DFT results

r2SCAN+rVV10 gives a film of rhombohedral Sb(0001) on MgCu2-type YPt2(110) a work of separation W_sep of 1.75 J/m², a shortest film–substrate distance of 2.56 Å and a contact potential difference V_CPD of -0.0397 eV.

r2SCAN+rVV10 gives Fm-3m Al(111) on P3121 AlAsO4(0001) (remark: this method failed a lab check: work of separation) a work of separation W_sep of 0.896 J/m².

r2SCAN+rVV10 gives a film of face-centered cubic Pt(111) on rhombohedral MgB9N(0001) (remark: this method failed a lab check: work of separation) a work of separation W_sep of 4.74 J/m².

r2SCAN+rVV10 predicts that a film of C11b TaNi2(001) on fcc Cu(100), coincidence cell 2 has a work of separation W_sep of 3.81 J/m², a shortest film–substrate distance of 2.21 Å and a contact potential difference V_CPD of 0.542 eV.

r2SCAN+rVV10 gives Fm-3m TiN(100) on F-43m VFeSb(100) (remark: this method failed a lab check: work of separation) a work of separation W_sep of 2.56 J/m².

r2SCAN+rVV10 predicts that Pbca HfO2(010) on R-3 SbI3(10-11) has a work of separation W_sep of 0.658 J/m², a shortest film–substrate distance of 1.97 Å and an interface dipole potential of -0.106 eV.

r2SCAN+rVV10 predicts that a film of body-centered cubic Li(110) on monoclinic Ti8Se3(001), coincidence cell 3 has a work of separation W_sep of 1.62 J/m², a shortest film–substrate distance of 2.48 Å and a contact potential difference V_CPD of -0.514 eV.

r2SCAN+rVV10 predicts that a film of trigonal ZrTe2(0001) on NaCl-type TbAs(100) has a work of separation W_sep of 0.489 J/m², a shortest film–substrate distance of 3.30 Å and a contact potential difference V_CPD of 1.08 eV.

r2SCAN+rVV10 gives the interface between Sb(0001) and LiYF4(112) (remark: this method failed a lab check: a work of adhesion's change between two substrates) a work of separation W_sep of 0.220 J/m², a work of adhesion W_ad (at most 2γ_metal) of 0.221 J/m² and an angle of contact of 105 °.

r2SCAN+rVV10 predicts that a film of hexagonal LaCu2(0001) on tetragonal Hf3Te2(001) has a work of separation W_sep of 1.39 J/m², a shortest film–substrate distance of 3.26 Å and a contact potential difference V_CPD of -1.36 eV.

r2SCAN+rVV10 predicts that Cmc21 Sr2Nb2O7(010) on Pa-3 PtP2(100), fit 2 has a work of separation W_sep of 0.543 J/m², a shortest film–substrate distance of 1.66 Å and an interface dipole potential of -1.16 eV.

r2SCAN+rVV10 gives P63/mmc Mg(0001) on P6/mmm TiB2(0001) a work of separation W_sep of 3.92 J/m², a shortest film–substrate distance of 2.40 Å and a contact potential difference V_CPD of -2.37 eV.

r2SCAN+rVV10 predicts that Pna21 BiInO3(100) on Fd-3m Si(100), fit 2 has a work of separation W_sep of 1.90 J/m², a shortest film–substrate distance of 1.63 Å and an interface dipole potential of -0.716 eV.

r2SCAN+rVV10 gives P6/mmm YSi2(10-11) on P42/mnm SnO2(100) (remark: this method failed a lab check: work of separation) a work of separation W_sep of 1.85 J/m².

r2SCAN+rVV10 gives Pbcn W2C(010) on P2/c InTaO4(010) (remark: this method failed a lab check: work of separation) a work of separation W_sep of 3.04 J/m².

r2SCAN+rVV10 predicts that a film of delafossite PtCoO2(01-12) on orthorhombic Cu2ZnSiS4(010) (remark: this method failed a lab check: work of separation) has a work of separation W_sep of 1.15 J/m².

r2SCAN+rVV10 gives P6222 NbSi2(10-10) on Fm-3m TiC(100) a work of separation W_sep of 2.62 J/m², a shortest film–substrate distance of 1.85 Å and a contact potential difference V_CPD of -1.01 eV.

r2SCAN+rVV10 gives P212121 As2O5(100) on P-4m2 Ga2AsP(001) [zincblende (100)] a work of separation W_sep of 1.51 J/m², a shortest film–substrate distance of 1.86 Å and an interface dipole potential of 1.12 eV.

r2SCAN+rVV10 gives a film of cubic CoAl2O4(110) on cubic Si(110) a work of separation W_sep of 1.75 J/m², a shortest film–substrate distance of 1.73 Å and an interface dipole potential of -1.21 eV.

r2SCAN+rVV10 predicts that a film of hexagonal Nb2GaC(0001) on rhombohedral Al2O3(0001) (remark: this method failed a lab check: work of separation) has a work of separation W_sep of 1.61 J/m².

r2SCAN+rVV10 predicts that P-3m1 Tm2O2S(01-11) on P2/c InTaO4(010) has a work of separation W_sep of 1.24 J/m², a shortest film–substrate distance of 2.17 Å and an interface dipole potential of 0.228 eV.

r2SCAN+rVV10 gives a film of orthorhombic Bi2SiO5(110) on cubic GaN(110) a work of separation W_sep of 1.27 J/m², a shortest film–substrate distance of 1.91 Å and an interface dipole potential of -1.61 eV.

r2SCAN+rVV10 gives the interface between Pt(111) and ZnWO4(010) (remark: this method failed a lab check: a work of adhesion's change between two substrates) a work of separation W_sep of 0.820 J/m², a work of adhesion W_ad (at most 2γ_metal) of 0.817 J/m² and an angle of contact of 128 °.

r2SCAN+rVV10 gives P6/mmm YSi2(10-10) on R-3c TeO3(12-32) (remark: this method failed a lab check: work of separation) a work of separation W_sep of 3.98 J/m².